Relaxed structures from a DFT study of SiI3N(C(CH3)(NCH3))(CH3) adsorbed on Ni/Si-terminated NiSi(010) (axes b < a < c)

They can include metastable forms and reference structures, such as a clean host or a free molecule. Learned potentials proposed many of the starting structures, and made any amorphous part.

A slab (C4H9I3N2Ni60Si61), relaxed in rev-vdW-DF2 with the first 48 atoms held:
139
Lattice="15.2252 0 0 -4.7476 11.3801 0 0 0 25" pbc="T T F"
Ni 6.304 1.151 6
Ni 13.917 1.151 6
Ni 0.941 2.584 6
Ni 8.554 2.584 6
Si 3.21 2.788 6
Si 10.822 2.788 6
Si -1.292 3.429 6
Si 6.32 3.429 6
Ni 2.184 4.944 6
Ni 9.797 4.944 6
Ni 4.434 6.378 6
Ni 12.046 6.378 6
Si -0.91 6.582 6
Si 6.702 6.582 6
Si 2.2 7.222 6
Si 9.813 7.222 6
Ni -1.936 8.738 6
Ni 5.677 8.738 6
Ni 0.314 10.171 6
Ni 7.926 10.171 6
Si 2.582 10.375 6
Si 10.195 10.375 6
Si -1.92 11.015 6
Si 5.693 11.015 6
Si 4.785 0.365 7.682
Si 12.397 0.365 7.682
Si 0.283 1.005 7.682
Si 7.895 1.005 7.682
Ni 2.552 1.209 7.682
Ni 10.164 1.209 7.682
Ni 4.801 2.643 7.682
Ni 12.414 2.643 7.682
Si 0.665 4.158 7.682
Si 8.277 4.158 7.682
Si 3.775 4.798 7.682
Si 11.388 4.798 7.682
Ni -1.569 5.003 7.682
Ni 6.044 5.003 7.682
Ni 0.681 6.436 7.682
Ni 8.294 6.436 7.682
Si 4.157 7.952 7.682
Si 11.77 7.952 7.682
Si -0.345 8.592 7.682
Si 7.268 8.592 7.682
Ni 1.924 8.796 7.682
Ni 9.537 8.796 7.682
Ni -3.439 10.229 7.682
Ni 4.174 10.229 7.682
Si 10.71 2.885 9.22
Si -1.185 3.308 9.218
Si -1.012 6.685 9.219
Si 2.316 7.151 9.236
Si 5.785 10.912 9.242
Si 2.486 10.465 9.254
Ni 13.952 1.047 9.388
Ni 6.229 1.189 9.388
Ni 0.988 2.514 9.382
Ni 8.469 2.623 9.364
Si 3.257 2.731 9.415
Si 6.244 3.47 9.423
Ni 2.235 4.882 9.352
Ni 9.724 4.992 9.379
Ni 4.489 6.323 9.389
Ni 11.964 6.414 9.365
Si 6.767 6.52 9.434
Si 9.742 7.286 9.448
Ni 5.733 8.662 9.398
Ni -2 8.78 9.361
Ni 7.966 10.101 9.368
Ni 0.228 10.222 9.417
Si 10.228 10.294 9.406
Si -1.983 11.061 9.406
Ni 10.175 1.193 10.7
Ni 12.389 2.629 10.683
Ni -1.553 4.983 10.663
Ni 0.687 6.456 10.682
Ni 1.938 8.792 10.768
Ni 4.151 10.253 10.775
Si 0.604 4.208 10.914
Si 11.432 4.705 10.92
Si -0.307 8.507 10.941
Si 12.341 0.344 10.993
Si 7.92 0.967 10.956
Si 4.103 7.991 10.965
Ni -3.473 10.226 11.141
Si 4.748 0.365 11.202
Si 0.24 1.013 11.165
Ni 2.531 1.168 11.188
Ni 4.727 2.656 11.234
Si 8.343 4.144 11.173
Si 3.736 4.854 11.164
Ni 6.056 4.944 11.225
Ni 8.267 6.455 11.24
Si 11.876 7.936 11.153
Si 7.319 8.724 11.208
Ni 9.612 8.758 11.313
Ni 13.638 1.384 12.521
Ni 12.325 6.073 12.504
Ni 5.465 8.944 12.532
Ni 0.412 9.959 12.527
Ni 6.427 0.934 12.598
Ni 8.802 2.336 12.551
Si 11.143 2.6 12.642
Ni 0.666 2.745 12.559
Si 2.873 3.04 12.643
Si -1.469 3.713 12.604
Ni 10.012 4.665 12.616
Ni 1.859 5.183 12.56
Si -0.553 6.336 12.633
Ni 4.212 6.509 12.608
Si 6.426 6.814 12.619
Si 10.132 6.903 12.621
Ni -1.706 8.383 12.638
Si 2.743 10.253 12.626
Si 5.541 11.281 12.594
Si 6.584 3.159 12.672
Si 2.111 7.488 12.669
Ni 7.763 10.367 12.791
Si 10.092 10.633 12.822
Si -1.871 10.666 12.751
N -2.649 11.05 14.282
H -2.653 8.21 14.434
C -4.054 10.775 14.54
H 0.28 1.49 14.898
H 3.952 0.219 15.085
C 2.883 0.351 15.314
H 2.676 1.437 15.345
N 11.034 9.435 15.284
I 7.495 9.761 15.336
C 0.089 0.521 15.387
C -2.983 8.625 15.421
H 14.225 0.426 15.487
H -2.144 9.181 15.859
H -3.184 7.745 16.048
I 9.421 6.441 16.153
Si 9.69 8.914 16.216
H -2.05 11.315 16.318
H 0.524 0.539 16.399
I 9.853 9.554 18.611

A slab (C4H9I3N2Ni60Si61), relaxed in rev-vdW-DF2 with the first 48 atoms held:
139
Lattice="15.2252 0 0 -4.7476 11.3801 0 0 0 25" pbc="T T F"
Ni 6.304 1.151 6
Ni 13.917 1.151 6
Ni 0.941 2.584 6
Ni 8.554 2.584 6
Si 3.21 2.788 6
Si 10.822 2.788 6
Si -1.292 3.429 6
Si 6.32 3.429 6
Ni 2.184 4.944 6
Ni 9.797 4.944 6
Ni 4.434 6.378 6
Ni 12.046 6.378 6
Si -0.91 6.582 6
Si 6.702 6.582 6
Si 2.2 7.222 6
Si 9.813 7.222 6
Ni -1.936 8.738 6
Ni 5.677 8.738 6
Ni 0.314 10.171 6
Ni 7.926 10.171 6
Si 2.582 10.375 6
Si 10.195 10.375 6
Si -1.92 11.015 6
Si 5.693 11.015 6
Si 4.785 0.365 7.682
Si 12.397 0.365 7.682
Si 0.283 1.005 7.682
Si 7.895 1.005 7.682
Ni 2.552 1.209 7.682
Ni 10.164 1.209 7.682
Ni 4.801 2.643 7.682
Ni 12.414 2.643 7.682
Si 0.665 4.158 7.682
Si 8.277 4.158 7.682
Si 3.775 4.798 7.682
Si 11.388 4.798 7.682
Ni -1.569 5.003 7.682
Ni 6.044 5.003 7.682
Ni 0.681 6.436 7.682
Ni 8.294 6.436 7.682
Si 4.157 7.952 7.682
Si 11.77 7.952 7.682
Si -0.345 8.592 7.682
Si 7.268 8.592 7.682
Ni 1.924 8.796 7.682
Ni 9.537 8.796 7.682
Ni -3.439 10.229 7.682
Ni 4.174 10.229 7.682
Ni 13.923 1.133 9.348
Si 10.771 2.82 9.297
Si -1.25 3.415 9.33
Ni 9.773 4.961 9.346
Si -0.933 6.586 9.33
Si 2.233 7.145 9.302
Ni 7.943 10.147 9.344
Si 2.551 10.424 9.309
Si 5.729 10.979 9.311
Ni 6.279 1.164 9.378
Ni 0.953 2.572 9.372
Ni 8.521 2.592 9.367
Si 3.23 2.776 9.388
Si 6.279 3.439 9.386
Ni 2.2 4.898 9.395
Ni 4.438 6.334 9.36
Ni 12.024 6.391 9.358
Si 6.697 6.559 9.361
Si 9.799 7.236 9.365
Ni -1.962 8.749 9.369
Ni 5.679 8.702 9.353
Ni 0.282 10.192 9.38
Si 10.219 10.365 9.385
Si -1.956 11.025 9.379
Ni 1.954 8.77 10.84
Ni 10.199 1.194 10.946
Ni 12.389 2.639 10.886
Ni 4.177 10.212 10.926
Si 12.376 0.358 10.995
Si 7.946 0.958 11.008
Si 11.403 4.786 11.003
Ni -1.559 5.003 10.986
Ni 0.679 6.439 11.005
Ni 8.271 6.461 11.049
Si 4.175 7.921 11.037
Si -0.319 8.549 10.976
Si 4.757 0.395 11.086
Si 0.27 1.019 11.067
Ni 2.548 1.203 11.089
Ni 4.766 2.666 11.142
Si 0.655 4.182 11.05
Si 8.316 4.193 11.056
Ni 6.045 5.002 11.099
Si 11.752 7.988 11.058
Si 7.265 8.629 11.061
Ni 9.534 8.788 11.069
Si 3.76 4.808 11.18
Ni -3.478 10.283 11.156
Ni 8.648 2.51 12.528
Ni 12.039 6.342 12.55
Ni -1.918 8.743 12.523
Ni 0.369 10.062 12.467
Ni 6.368 1.032 12.556
Ni 13.803 1.161 12.555
Ni 0.766 2.606 12.587
Si 6.519 3.287 12.56
Si -1.413 3.429 12.647
Ni 9.841 4.891 12.589
Si -0.955 6.689 12.644
Si 6.626 6.737 12.644
Si 2.236 7.29 12.57
Ni 5.603 8.785 12.584
Ni 7.834 10.197 12.604
Si 2.627 10.317 12.631
Si 10.915 2.839 12.666
Ni 2.098 4.913 12.705
Ni 4.35 6.418 12.745
Si 9.893 7.161 12.684
Si 10.066 10.468 12.713
Si 5.701 11.064 12.669
Si 3.064 2.739 12.782
Si -1.801 11.019 12.768
N 2.906 0.422 14.349
H 5.431 1.088 14.504
C 3.377 1.793 14.55
H 0.576 2.309 14.615
C 4.803 1.778 15.106
H 5.287 2.76 15.103
I 0.776 5.521 15.154
I 4.686 5.48 15.318
H -2.315 10.018 15.37
C -1.652 10.888 15.493
C 1.107 2.059 15.576
N 2.504 2.484 15.561
H -0.615 10.515 15.579
H 1.02 0.974 15.714
H 4.805 1.402 16.142
Si 2.69 4.117 16.113
H 2.831 0.015 16.434
H 0.558 2.567 16.383
I 2.664 4.145 18.589

A slab (C4H9I3N2Ni60Si61), relaxed in rev-vdW-DF2 with the first 48 atoms held:
139
Lattice="15.2252 0 0 -4.7476 11.3801 0 0 0 25" pbc="T T F"
Ni 6.304 1.151 6
Ni 13.917 1.151 6
Ni 0.941 2.584 6
Ni 8.554 2.584 6
Si 3.21 2.788 6
Si 10.822 2.788 6
Si -1.292 3.429 6
Si 6.32 3.429 6
Ni 2.184 4.944 6
Ni 9.797 4.944 6
Ni 4.434 6.378 6
Ni 12.046 6.378 6
Si -0.91 6.582 6
Si 6.702 6.582 6
Si 2.2 7.222 6
Si 9.813 7.222 6
Ni -1.936 8.738 6
Ni 5.677 8.738 6
Ni 0.314 10.171 6
Ni 7.926 10.171 6
Si 2.582 10.375 6
Si 10.195 10.375 6
Si -1.92 11.015 6
Si 5.693 11.015 6
Si 4.785 0.365 7.682
Si 12.397 0.365 7.682
Si 0.283 1.005 7.682
Si 7.895 1.005 7.682
Ni 2.552 1.209 7.682
Ni 10.164 1.209 7.682
Ni 4.801 2.643 7.682
Ni 12.414 2.643 7.682
Si 0.665 4.158 7.682
Si 8.277 4.158 7.682
Si 3.775 4.798 7.682
Si 11.388 4.798 7.682
Ni -1.569 5.003 7.682
Ni 6.044 5.003 7.682
Ni 0.681 6.436 7.682
Ni 8.294 6.436 7.682
Si 4.157 7.952 7.682
Si 11.77 7.952 7.682
Si -0.345 8.592 7.682
Si 7.268 8.592 7.682
Ni 1.924 8.796 7.682
Ni 9.537 8.796 7.682
Ni -3.439 10.229 7.682
Ni 4.174 10.229 7.682
Si 3.1 2.897 9.224
Si 6.434 3.339 9.236
Si 6.584 6.661 9.241
Si 9.925 7.122 9.226
Si 10.087 10.477 9.225
Si -1.817 10.92 9.222
Ni 6.366 1.071 9.399
Ni 13.847 1.199 9.38
Ni 8.609 2.517 9.383
Ni 0.856 2.643 9.392
Si 10.881 2.714 9.43
Si -1.361 3.483 9.43
Ni 9.851 4.862 9.369
Ni 2.105 4.984 9.372
Ni 12.104 6.308 9.384
Ni 4.339 6.405 9.399
Si 2.121 7.251 9.412
Ni -1.899 8.656 9.359
Ni 5.607 8.772 9.376
Ni 0.357 10.11 9.364
Ni 7.844 10.21 9.369
Si 2.635 10.319 9.403
Si 5.623 11.053 9.419
Si -0.838 6.51 9.452
Ni 2.565 1.21 10.697
Ni 4.792 2.662 10.695
Ni 6.04 4.968 10.749
Ni 8.284 6.436 10.691
Ni 9.547 8.783 10.695
Ni -3.456 10.252 10.694
Si 4.704 0.411 10.911
Si 0.321 0.949 10.944
Si 8.218 4.181 10.945
Si 11.695 7.99 10.935
Si 7.306 8.521 10.941
Si 3.755 4.745 10.996
Ni 1.917 8.777 11.136
Si 12.475 0.344 11.175
Si 7.888 0.992 11.194
Ni 10.183 1.143 11.232
Ni 12.367 2.648 11.236
Si 0.809 4.196 11.23
Ni -1.537 4.949 11.245
Si 11.374 4.861 11.179
Si 4.161 7.941 11.162
Si -0.385 8.656 11.152
Ni 4.126 10.222 11.207
Ni 0.635 6.493 11.308
Ni 6.058 1.262 12.515
Ni 9.509 5.164 12.546
Ni 4.616 6.177 12.508
Ni -2.252 8.989 12.538
Ni 14.116 0.891 12.63
Ni 1.216 2.318 12.551
Si 3.519 2.696 12.602
Ni 8.315 2.7 12.594
Si -0.999 3.129 12.637
Si 6.174 3.603 12.614
Si 6.958 6.397 12.582
Ni 11.756 6.561 12.622
Si 9.608 7.509 12.634
Ni 5.854 8.477 12.605
Ni 8.195 9.884 12.55
Si 10.514 10.222 12.645
Ni -0.037 10.363 12.574
Si 5.987 10.712 12.633
Si 10.524 3.03 12.663
Si -1.254 6.841 12.651
Si 2.237 10.421 12.748
Si -2.152 11.342 12.659
Ni 2.4 4.79 12.808
Si 2.426 7.16 12.827
N 2.459 9.695 14.333
C 2.289 8.249 14.543
H 5.303 8.05 14.572
H 0.147 8.528 14.581
C 0.912 8.019 15.188
H 7.516 0.139 15.339
I 1.809 4.497 15.349
H 0.631 6.962 15.254
H 4.526 9.508 15.269
C 4.664 8.431 15.411
N 3.368 7.753 15.471
C 2.29 10.545 15.524
H 1.23 10.73 15.767
H 0.885 8.441 16.206
H 5.232 8.27 16.337
I 5.539 5.211 16.421
Si 3.313 6.279 16.361
H 2.768 10.082 16.401
I 2.526 6.633 18.68
